DFT results

fluorinated monoclinic ZrO2(-111), with 18.0 F per nm², reaction Zr* + 4 F* + CH3SH(g) → Zr vacancy + ZrF3(SCH3)(g) + HF(g) at a top Zr atom (originally bonded to 6 F; already out on the surface, 6.4 Å from its lattice site), in a rebuilt form of the surface, 1.33 nm² cell by r²SCAN+rVV10 (remark: this method missed its lab check on which materials etch; the surface has many rebuilt forms, and lower ones may exist; the surface is metastable, as it has a lower form) -> overall reaction energy per atom removed 3.46 eV
α-AlF3(01-12), six-coordinated site, reaction Al* + 3 F* + 2 SiH4(g) → Al vacancy + AlH2F(g) + 2 SiH3F(g) at a top Al atom (originally bonded to 6 F), 1.92 nm² cell by r²SCAN+rVV10 (remark: this method missed its lab check on which materials etch) -> overall reaction energy per atom removed 6.91 eV
(10-10) surface of LaCl3, reaction La* + 3 Cl* + Hdmae(g) → La vacancy + LaCl2(dmae)(g) + HCl(g) (dmae = 2-dimethylaminoethoxide) at a top La atom (originally bonded to 8 Cl), 1.96 nm² cell by rev-vdW-DF2//r²SCAN+rVV10 (remark: r2SCAN+rVV10 missed its lab check on which materials etch) -> overall reaction energy per atom removed 4.12 eV
CuBr(110), reaction Cu* + Br* + Hacac(g) → Cu vacancy + Cu(acac)(g) + HBr(g) at a top Cu atom (originally bonded to 3 Br), 1.78 nm² cell by HSE06-D3(BJ)//r²SCAN+rVV10 (remark: r2SCAN+rVV10 missed its lab check on which materials etch; the whole slab distorted, so it may not be the real surface) -> overall reaction energy per atom removed 3.70 eV
bulk solid phase of MgCl2 (space group R-3m), etch reaction MgCl2(s) + 2 SMe2(g) → MgCl2(SMe2)2(g) by ωB97M-V//r²SCAN+rVV10 (remark: only r2SCAN+rVV10 has a lab check's verdict) -> overall reaction energy per atom removed 0.83 eV
bulk FeCl2 (space group C2/m), etch reaction FeCl2(s) + NH3(g) → FeCl2(NH3)(g) by rev-vdW-DF2//r²SCAN+rVV10 (remark: only r2SCAN+rVV10 has a lab check's verdict) -> overall reaction energy per atom removed 0.71 eV
β-ZrF4(100) with one extra ZrF4 unit, reaction Zr* + 4 F* + PEt3(g) → ZrF4(PEt3)(g) at the added Zr atom (originally bonded to 6 F), 1.54 nm² cell by ωB97M-V//r²SCAN+rVV10 (remark: not checked against measurements) -> overall reaction energy per atom removed 1.11 eV
YF3(010), reaction Y* + 3 F* + 2 CH3OH(g) → Y vacancy + YF(OCH3)2(g) + 2 HF(g) at a top Y atom (originally bonded to 8 F), 1.66 nm² cell by RPBE//r²SCAN+rVV10 (remark: r2SCAN+rVV10 missed its lab check on which materials etch) -> overall reaction energy per atom removed 4.72 eV
fivefold site on the (01-12) surface of GaF3, reaction Ga* + 3 F* + 2 NMe3(g) → Ga vacancy + GaF3(NMe3)2(g) at a top Ga atom (originally bonded to 5 F), 2.01 nm² cell by r²SCAN+rVV10 (remark: not checked against measurements) -> overall reaction energy per atom removed 1.56 eV
fluorinated β-Ga2O3(010), with 11.6 F per nm², reaction Ga* + 3 F* + 3 Hdmae(g) → Ga vacancy + Ga(dmae)3(g) + 3 HF(g) (dmae = 2-dimethylaminoethoxide) at a top Ga atom (originally bonded to 3 F and 2 O), 1.37 nm² cell by ωB97M-V//r²SCAN+rVV10 (remark: r2SCAN+rVV10 missed its lab check on which materials etch; the surface is metastable, as it has a lower form) -> overall reaction energy per atom removed 4.09 eV
bulk ScF3 (space group Pm-3m), etch reaction ScF3(s) + 2 C2H6(g) → ScF(C2H5)2(g) + 2 HF(g) by HSE06-D3(BJ)//r²SCAN+rVV10 (remark: only r2SCAN+rVV10 has a lab check's verdict) -> overall reaction energy per atom removed 8.80 eV
bulk LaF3 (space group P-3c1), etch reaction LaF3(s) + 2 Htfac(g) → LaF(tfac)2(g) + 2 HF(g) (tfac = trifluoroacetylacetonate) by r²SCAN+rVV10 -> overall reaction energy per atom removed 3.86 eV
bulk solid phase of CrF3 (space group R-3c), etch reaction CrF3(s) + 2 CH4(g) → CrF(CH3)2(g) + 2 HF(g) by r²SCAN+rVV10 -> overall reaction energy per atom removed 6.91 eV
bulk SnF4 (space group I4/mmm), etch reaction SnF4(s) + 2 HI(g) → SnF2I2(g) + 2 HF(g) by HSE06-D3(BJ)//r²SCAN+rVV10 (remark: only r2SCAN+rVV10 has a lab check's verdict) -> overall reaction energy per atom removed 0.11 eV
fluorinated (110) surface of rutile SnO2 bearing 9.3 F atoms per nm², reaction Sn* + 4 F* + SiI4(g) → Sn vacancy + SnF3I(g) + SiFI3(g) at a top Sn atom (originally bonded to 5 O and 1 F), 1.29 nm² cell by RPBE//r²SCAN+rVV10 (remark: r2SCAN+rVV10 missed its lab check on which materials etch; sensitive to the slab's thickness) -> overall reaction energy per atom removed 1.45 eV
(-111) surface of HfF4, reaction Hf* + 4 F* + 3 C2H6(g) → Hf vacancy + HfF(C2H5)3(g) + 3 HF(g) at a top Hf atom (originally bonded to 6 F), 1.78 nm² cell by HSE06-D3(BJ)//r²SCAN+rVV10 (remark: r2SCAN+rVV10 missed its lab check on which materials etch) -> overall reaction energy per atom removed 9.93 eV
MgF2(110), reaction Mg* + 2 F* + CH3SH(g) → Mg vacancy + MgF(SCH3)(g) + HF(g) at a top Mg atom (originally bonded to 5 F), 1.58 nm² cell by ωB97M-V//r²SCAN+rVV10 (remark: r2SCAN+rVV10 missed its lab check on which materials etch) -> overall reaction energy per atom removed 6.65 eV
ZnF2(110) with a single ZnF2 unit added, reaction Zn* + 2 F* + HCOOH(g) → ZnF(HCOO)(g) + HF(g) at the added Zn atom (originally bonded to 5 F), 1.65 nm² cell by HSE06-D3(BJ)//r²SCAN+rVV10 (remark: r2SCAN+rVV10 missed its lab check on which materials etch) -> overall reaction energy per atom removed 1.98 eV
F-covered bixbyite Y2O3(111) with 3.1 F atoms per nm², reaction Y* + 3 F* + 3 HI(g) → Y vacancy + YI3(g) + 3 HF(g) at a top Y atom (originally bonded to 3 O and 3 F), 1.94 nm² cell by RPBE//r²SCAN+rVV10 (remark: r2SCAN+rVV10 missed its lab check on which materials etch) -> overall reaction energy per atom removed 6.58 eV
NiCl2(10-14) with a single NiCl2 unit added, reaction Ni* + 2 Cl* + THF(g) → NiCl2(THF)(g) at the added Ni atom (originally bonded to 4 Cl), 1.44 nm² cell by RPBE//r²SCAN+rVV10 (remark: not checked against measurements; its electronic state is in doubt) -> overall reaction energy per atom removed -0.17 eV
(111) surface of BaF2, reaction Ba* + 2 F* + SiCl4(g) → Ba vacancy + BaFCl(g) + SiFCl3(g) at a top Ba atom (originally bonded to 7 F), 1.48 nm² cell by ωB97M-V//r²SCAN+rVV10 (remark: r2SCAN+rVV10 missed its lab check on which materials etch) -> overall reaction energy per atom removed 5.35 eV
bulk solid phase of PdCl2 (space group Pnnm), etch reaction PdCl2(s) + 2 Hacac(g) → Pd(acac)2(g) + 2 HCl(g) by RPBE//r²SCAN+rVV10 (remark: only r2SCAN+rVV10 has a lab check's verdict) -> overall reaction energy per atom removed 0.63 eV
CoCl2(10-14) with a single CoCl2 unit added, reaction Co* + 2 Cl* + H(Me2amd)(g) → CoCl(Me2amd)(g) + HCl(g) (Me2amd = N,N'-dimethylacetamidinate) at the added Co atom (originally bonded to 4 Cl), 1.49 nm² cell by RPBE//r²SCAN+rVV10 (remark: r2SCAN+rVV10 missed its lab check on which materials etch; its electronic state is in doubt) -> overall reaction energy per atom removed 0.57 eV
(10-14) surface of MnCl2, reaction Mn* + 2 Cl* + HI(g) → Mn vacancy + MnClI(g) + HCl(g) at a top Mn atom (originally bonded to 5 Cl), 1.58 nm² cell by ωB97M-V//r²SCAN+rVV10 (remark: r2SCAN+rVV10 missed its lab check on which materials etch) -> overall reaction energy per atom removed 2.95 eV
bare Cu2O(111), reaction Cu* + HCl(g) + TMEDA(g) → Cu vacancy holding 1 H + CuCl(TMEDA)(g) (TMEDA = tetramethylethylenediamine) at a top Cu atom (originally bonded to 1 O), 1.24 nm² cell by HSE06-D3(BJ)//r²SCAN+rVV10 (remark: not checked against measurements; its electronic state is in doubt) -> overall reaction energy per atom removed 0.23 eV
chlorinated monoclinic HfO2(-111), with 9.2 Cl per nm², reaction Hf* + 4 Cl* + CF3COOH(g) → Hf vacancy + HfCl3(CF3COO)(g) + HCl(g) at a top Hf atom (originally bonded to 4 O and 3 Cl), 1.31 nm² cell by ωB97M-V//r²SCAN+rVV10 (remark: r2SCAN+rVV10 missed its lab check on which materials etch; includes the strain of a crowded layer; may include a rearrangement of the surface) -> overall reaction energy per atom removed 1.91 eV
bulk SrF2 (space group Fm-3m), etch reaction SrF2(s) + 2 HNMe2(g) → Sr(NMe2)2(g) + 2 HF(g) by RPBE//r²SCAN+rVV10 (remark: only r2SCAN+rVV10 has a lab check's verdict) -> overall reaction energy per atom removed 6.70 eV
bulk solid phase of PbF2 (space group Fm-3m), etch reaction PbF2(s) + C2H6(g) → PbF(C2H5)(g) + HF(g) by HSE06-D3(BJ)//r²SCAN+rVV10 (remark: only r2SCAN+rVV10 has a lab check's verdict) -> overall reaction energy per atom removed 3.96 eV
CdF2(111), reaction Cd* + 2 F* + TMEDA(g) → Cd vacancy + CdF2(TMEDA)(g) (TMEDA = tetramethylethylenediamine) at a top Cd atom (originally bonded to 7 F), 1.50 nm² cell by r²SCAN+rVV10 (remark: not checked against measurements) -> overall reaction energy per atom removed 3.12 eV
bulk Ni crystal (space group Fm-3m), etch reaction Ni(s) + 2 HCl(g) + 2 pyridine(g) → NiCl2(py)2(g) + H2(g) (py = pyridine) by RPBE//r²SCAN+rVV10 (remark: only r2SCAN+rVV10 has a lab check's verdict; a structure isn't fully relaxed; another spin state is close in energy) -> overall reaction energy per atom removed -0.54 eV
fluorinated anatase TiO2(101), with 10.3 F per nm², reaction Ti* + 4 F* + 2 H2(g) → Ti vacancy + TiH2F2(g) + 2 HF(g) at a top Ti atom (originally bonded to 4 O and 2 F), 1.16 nm² cell by ωB97M-V//r²SCAN+rVV10 (remark: r2SCAN+rVV10 missed its lab check on which materials etch) -> overall reaction energy per atom removed 7.44 eV
clean CoO(100) surface, reaction Co* + 2 HCl(g) + NH3(g) → Co vacancy holding 2 H + CoCl2(NH3)(g) at a top Co atom (originally bonded to 5 O), 1.42 nm² cell by r²SCAN+rVV10 (remark: not checked against measurements; a structure isn't fully relaxed) -> overall reaction energy per atom removed -1.14 eV